Calculated properties

formula & system & theory & remark & result \\
\hline
Fd-3m Si with [As_Si] = 1.5×10²¹ cm⁻³ (3.12% of lattice sites) & periodic charge-neutral doping, pristine r2SCAN lattice constants, SOC not included & LAK on r2SCAN geometries & the same calculation in HSE06 missed its lab check & calculated change in the band gap (undoped host with as many electrons in jellium) -0.009 eV; optical effective mass (undoped host with as many electrons in jellium) 0.388 m_e; unscreened plasma energy (undoped host with as many electrons in jellium) 2.35 eV \\
Ge-doped InAs (F-43m, 6.25% of In sites substituted, 1.1×10²¹ cm⁻³) & ordered doping with neutral centers, lattice parameters constrained to undoped r2SCAN+rVV10 values, excluding spin-orbit coupling & HSE06 on r2SCAN geometries & this method missed its lab check & calculated change in the band gap (undoped host with as many electrons in jellium) -0.055 eV \\
SiGe (F-43m) with Ga on 6.25% of the Ge sites (1.5×10²¹ cm⁻³) & ordered alloy, periodic array of neutral dopants, at the undoped r2SCAN lattice, no spin-orbit coupling & HSE06 on r2SCAN geometries & this method missed its lab check & calculated change in the band gap (undoped host with as many holes in jellium) 0.002 eV; optical effective mass (undoped host with as many holes in jellium) 0.348 m_e; unscreened plasma energy (undoped host with as many holes in jellium) 2.41 eV \\
crystalline InGaZnO$_4$ (R3m) at a substitutional Ta doping level of 3.1×10²¹/cm³ (Zn-site fraction 25%) & non-SOC calculation, crystal with distinct Ga and Zn layers, ordered array of charge-neutral dopants, local symmetry C$_s$, undoped lattice constants from r2SCAN & HSE06 on r2SCAN geometries & this method missed its lab check; another form is close in energy, and other methods may prefer it & calculated change in the band gap (undoped host with as many electrons in jellium) -0.433 eV; rise of the absorption edge (undoped host with as many electrons in jellium) 2.531 eV; optical effective mass (undoped host with as many electrons in jellium) 0.707 m_e; unscreened plasma energy (undoped host with as many electrons in jellium) 3.46 eV \\
boron-doped SiGe (F-43m) with a dopant concentration of 2.2×10²⁰ atoms/cm³ (0.926% of the germanium replaced) & chemically ordered alloy, periodic neutral impurities, r2SCAN lattice of the undoped host, spin-orbit coupling neglected & TASK on r2SCAN geometries & the same calculation in HSE06 missed its lab check & calculated change in the band gap (undoped host with as many holes in jellium) 0.005 eV; optical effective mass (undoped host with as many holes in jellium) 0.264 m_e; unscreened plasma energy (undoped host with as many holes in jellium) 1.06 eV \\
crystalline InGaZnO$_4$ (R3m) at a substitutional H doping level of 1.4×10²¹/cm³ (O-site fraction 2.78%) & crystal with Ga and Zn in separate layers, periodic array of neutral dopants, site beside 1 Ga and 3 Zn, at the undoped r2SCAN lattice, site symmetry m, no spin-orbit coupling & DFT-r2SCAN & the same calculation in HSE06 missed its lab check & calculated change in the band gap (undoped host with as many electrons in jellium) -0.002 eV; rise of the absorption edge (undoped host with as many electrons in jellium) 1.355 eV; optical effective mass (undoped host with as many electrons in jellium) 0.465 m_e; unscreened plasma energy (undoped host with as many electrons in jellium) 2.01 eV \\
P63mc phase of ZnO incorporating 1.2×10²¹ La atoms per cm³ in place of 2.78% of its Zn atoms & periodic charge-neutral doping, pristine r2SCAN lattice constants, SOC not included & DFT-r2SCAN & the same calculation in HSE06 missed its lab check & calculated change in the band gap (undoped host with as many electrons in jellium) -0.025 eV; rise of the absorption edge (undoped host with as many electrons in jellium) 1.335 eV; optical effective mass (undoped host with as many electrons in jellium) 0.469 m_e; unscreened plasma energy (undoped host with as many electrons in jellium) 1.86 eV \\
heavily tellurium-doped 3C-SiC (F-43m, doping concentration 3.0×10²¹ cm⁻³, 6.25% C-site substitution) & periodic charge-neutral doping, pristine r2SCAN lattice constants, SOC not included & TASK on r2SCAN geometries & the same calculation in HSE06 missed its lab check & calculated change in the band gap (undoped host with as many electrons in jellium) -0.166 eV; optical effective mass (undoped host with as many electrons in jellium) 0.426 m_e; unscreened plasma energy (undoped host with as many electrons in jellium) 4.43 eV \\
Cl-substituted β-Ga$_2$O$_3$ (C2/m, Cl on O sites, Cl/(Cl+O) = 5.56 at.%, 3.2×10²¹ cm⁻³) & periodic array of neutral dopants, site beside 3 Ga (1 of them tetrahedral), at the undoped r2SCAN lattice, no spin-orbit coupling & DFT-r2SCAN & the same calculation in HSE06 missed its lab check & calculated change in the band gap (undoped host with as many electrons in jellium) -0.043 eV; rise of the absorption edge (undoped host with as many electrons in jellium) 1.880 eV; optical effective mass (undoped host with as many electrons in jellium) 0.591 m_e; unscreened plasma energy (undoped host with as many electrons in jellium) 2.72 eV \\
In$_2$O$_3$ (Ia-3) doped with hafnium to 9.5×10²⁰ cm⁻³ (3.12% of the indium sites) & neutral impurity under periodic boundary conditions, site surrounded by 6 O, site-symmetry group 2, cell held at the undoped r2SCAN lattice, without spin-orbit coupling & LAK on r2SCAN geometries & the same calculation in HSE06 missed its lab check; another form is close in energy, and other methods may prefer it & calculated change in the band gap (undoped host with as many electrons in jellium) -0.006 eV; rise of the absorption edge (undoped host with as many electrons in jellium) 1.180 eV; optical effective mass (undoped host with as many electrons in jellium) 0.392 m_e; unscreened plasma energy (undoped host with as many electrons in jellium) 1.83 eV \\
carbon-doped InP (F-43m) with a dopant concentration of 7.3×10²⁰ atoms/cm³ (3.7% of the phosphorus replaced) & ordered doping with neutral centers, lattice parameters constrained to undoped r2SCAN+rVV10 values, excluding spin-orbit coupling & LAK on r2SCAN geometries & the same calculation in HSE06 missed its lab check & calculated change in the band gap (undoped host with as many holes in jellium) 0.011 eV; rise of the absorption edge (undoped host with as many holes in jellium) 0.358 eV; optical effective mass (undoped host with as many holes in jellium) 0.558 m_e; unscreened plasma energy (undoped host with as many holes in jellium) 1.34 eV \\
Si$_3$Ge:P (host space group P-4m2, [P] = 1.9×10²⁰ cm⁻³, 1.56% of Ge sites) & chemically ordered alloy, periodic neutral impurities, r2SCAN lattice of the undoped host, spin-orbit coupling neglected & DFT-r2SCAN & the same calculation in HSE06 missed its lab check & calculated change in the band gap (undoped host with as many electrons in jellium) 0.001 eV \\
selenium-doped InP (F-43m) with a dopant concentration of 3.1×10²⁰ atoms/cm³ (1.56% of the phosphorus replaced) & ordered doping with neutral centers, lattice parameters constrained to undoped r2SCAN+rVV10 values, excluding spin-orbit coupling & DFT-r2SCAN & the same calculation in HSE06 missed its lab check & calculated change in the band gap (undoped host with as many electrons in jellium) -0.005 eV \\
H-doped SnO$_2$ (P42/mnm, 3.12% of O sites substituted, 1.7×10²¹ cm⁻³) & periodic charge-neutral doping, pristine r2SCAN lattice constants, SOC not included & HSE06 on r2SCAN geometries & this method missed its lab check & calculated change in the band gap (undoped host with as many electrons in jellium) -0.156 eV; rise of the absorption edge (undoped host with as many electrons in jellium) 1.752 eV; optical effective mass (undoped host with as many electrons in jellium) 0.418 m_e; unscreened plasma energy (undoped host with as many electrons in jellium) 2.38 eV \\
hexagonal 2H-WS$_2$ (P63/mmc) with S sites 2.08% occupied by P (7.7×10²⁰ dopants/cm³) & bulk layered structure, periodically repeated neutral impurities, r2SCAN+rVV10 lattice of the pure host, spin-orbit coupling not included & HSE06 on r2SCAN+rVV10 geometries & this method missed its lab check & calculated change in the band gap (undoped host with as many holes in jellium) -0.039 eV; optical effective mass (undoped host with as many holes in jellium) 0.720 m_e; unscreened plasma energy (undoped host with as many holes in jellium) 1.21 eV \\
Si (Fd-3m) with Ga on 1.56% of the Si sites (7.7×10²⁰ cm⁻³) & periodic array of neutral dopants, at the undoped r2SCAN lattice, no spin-orbit coupling & HSE06 on r2SCAN geometries & this method missed its lab check & calculated change in the band gap (undoped host with as many holes in jellium) -0.007 eV; optical effective mass (undoped host with as many holes in jellium) 0.368 m_e; unscreened plasma energy (undoped host with as many holes in jellium) 1.70 eV \\